| crystal | space group | case | theory | result |
|---|---|---|---|---|
| orthorhombic Ga$_2$Pd$_8$Ge | Immm | neutral antisite gallium on the palladium sublattice (Ga$_{\mathrm{Pd}}$) (next to 2 Ga, 2 Ge and 8 Pd), 33-atom cell, μ$_i$ = μ$_i$(pure element) | SevenNet-l3i5 (machine-learned potential) | formation energy E$_f$ -0.43 eV |
| cubic SnInAu(110) | F-43m | 11.7 Å thick film | DFT-r2SCAN | surface formation energy 0.56 J m⁻² |